Simulation summary

Formula	Symmetry	Theory	Result
Na6CdO4	P42/nmc	r2SCAN with spin–orbit coupling	SOC-induced valence-band spin splitting 0.00 meV; coefficient α of the SOC-induced valence-band spin splitting 0.00 eV Å; magnitude of the conduction-band spin splitting 0.00 meV; conduction-band spin-splitting coefficient α 0.00 eV Å
C20H12N6O2	P21/c	r2SCAN with spin–orbit coupling	SOC-induced valence-band spin splitting 0.00 meV; coefficient α of the SOC-induced valence-band spin splitting 0.00 eV Å; magnitude of the conduction-band spin splitting 0.00 meV; conduction-band spin-splitting coefficient α 0.00 eV Å
C7H11N3O4	P21	r2SCAN with spin–orbit coupling	SOC-induced valence-band spin splitting 0.00 meV; magnitude of the conduction-band spin splitting 0.00 meV
P₄S₅	#4	r2SCAN with spin–orbit coupling	SOC-induced valence-band spin splitting 26 meV; magnitude of the conduction-band spin splitting 11 meV
CdRb₂Cl₄	#139	r2SCAN with spin–orbit coupling	SOC-induced valence-band spin splitting 0.00 meV; coefficient α of the SOC-induced valence-band spin splitting 0.00 eV Å; magnitude of the conduction-band spin splitting 0.00 meV; conduction-band spin-splitting coefficient α 0.00 eV Å
NbAsO₄	#33	r2SCAN with spin–orbit coupling	SOC-induced valence-band spin splitting 0.00 meV; magnitude of the conduction-band spin splitting 61 meV
WLa₂O₆	#19	r2SCAN with spin–orbit coupling	SOC-induced valence-band spin splitting 4 meV; magnitude of the conduction-band spin splitting 89 meV; conduction-band spin-splitting coefficient α 0.38 eV Å
CeSrNa₂F₈	#119	r2SCAN with spin–orbit coupling	SOC-induced valence-band spin splitting 0.00 meV; magnitude of the conduction-band spin splitting 0.00 meV
CdSbCl	#46	r2SCAN with spin–orbit coupling	SOC-induced valence-band spin splitting 25 meV; coefficient α of the SOC-induced valence-band spin splitting 0.30 eV Å; magnitude of the conduction-band spin splitting 65 meV
Sr2H3Cl	P-3m1	r2SCAN with spin–orbit coupling	SOC-induced valence-band spin splitting 0.00 meV; coefficient α of the SOC-induced valence-band spin splitting 0.00 eV Å; magnitude of the conduction-band spin splitting 0.00 meV; conduction-band spin-splitting coefficient α 0.00 eV Å
MoO₂F₂	#26	r2SCAN with spin–orbit coupling	SOC-induced valence-band spin splitting 0.00 meV; magnitude of the conduction-band spin splitting 54 meV; conduction-band spin-splitting coefficient α 0.24 eV Å
RhTl₂K₃O₆	#12	r2SCAN with spin–orbit coupling	SOC-induced valence-band spin splitting 0.00 meV; coefficient α of the SOC-induced valence-band spin splitting 0.00 eV Å; magnitude of the conduction-band spin splitting 0.00 meV; conduction-band spin-splitting coefficient α 0.00 eV Å
K2CaThTe4	P2/m	r2SCAN with spin–orbit coupling	SOC-induced valence-band spin splitting 0.00 meV; coefficient α of the SOC-induced valence-band spin splitting 0.00 eV Å; magnitude of the conduction-band spin splitting 0.00 meV; conduction-band spin-splitting coefficient α 0.00 eV Å
Ca₂P₂O₇·2H₂O	#2	r2SCAN with spin–orbit coupling	SOC-induced valence-band spin splitting 0.00 meV; coefficient α of the SOC-induced valence-band spin splitting 0.00 eV Å; magnitude of the conduction-band spin splitting 0.00 meV; conduction-band spin-splitting coefficient α 0.00 eV Å
BiK₅O₅	#15	r2SCAN with spin–orbit coupling	SOC-induced valence-band spin splitting 0.00 meV; coefficient α of the SOC-induced valence-band spin splitting 0.00 eV Å; magnitude of the conduction-band spin splitting 0.00 meV; conduction-band spin-splitting coefficient α 0.00 eV Å
RbLaO2	P63/mmc	r2SCAN with spin–orbit coupling	SOC-induced valence-band spin splitting 0.00 meV; coefficient α of the SOC-induced valence-band spin splitting 0.00 eV Å; magnitude of the conduction-band spin splitting 0.00 meV; conduction-band spin-splitting coefficient α 0.00 eV Å
BiY₂F₁₁	#72	r2SCAN with spin–orbit coupling	SOC-induced valence-band spin splitting 0.00 meV; coefficient α of the SOC-induced valence-band spin splitting 0.00 eV Å; magnitude of the conduction-band spin splitting 0.00 meV; conduction-band spin-splitting coefficient α 0.00 eV Å
K5Hf2F13	C2/m	r2SCAN with spin–orbit coupling	SOC-induced valence-band spin splitting 0.00 meV; coefficient α of the SOC-induced valence-band spin splitting 0.00 eV Å; magnitude of the conduction-band spin splitting 0.00 meV; conduction-band spin-splitting coefficient α 0.00 eV Å
Sr₂BN₂Br	#166	r2SCAN with spin–orbit coupling	SOC-induced valence-band spin splitting 0.00 meV; coefficient α of the SOC-induced valence-band spin splitting 0.00 eV Å; magnitude of the conduction-band spin splitting 0.00 meV; conduction-band spin-splitting coefficient α 0.00 eV Å
SnRbIO₆	#182	r2SCAN with spin–orbit coupling	SOC-induced valence-band spin splitting 0.00 meV; magnitude of the conduction-band spin splitting 0.00 meV
beta-NaFeO2-type MgSiN₂	-	r2SCAN with spin–orbit coupling	SOC-induced valence-band spin splitting 0.00 meV; magnitude of the conduction-band spin splitting 0.00 meV
C₁₄H₁₆N₆O₂	#9	r2SCAN with spin–orbit coupling	SOC-induced valence-band spin splitting 0.00 meV; magnitude of the conduction-band spin splitting 0.00 meV
Ba6As3Br2Cl	P-3m1	r2SCAN with spin–orbit coupling	SOC-induced valence-band spin splitting 0.00 meV; coefficient α of the SOC-induced valence-band spin splitting 0.00 eV Å; magnitude of the conduction-band spin splitting 0.00 meV; conduction-band spin-splitting coefficient α 0.00 eV Å
C₈H₉N₃O₂	#2	r2SCAN with spin–orbit coupling	SOC-induced valence-band spin splitting 0.00 meV; coefficient α of the SOC-induced valence-band spin splitting 0.00 eV Å; magnitude of the conduction-band spin splitting 0.00 meV; conduction-band spin-splitting coefficient α 0.00 eV Å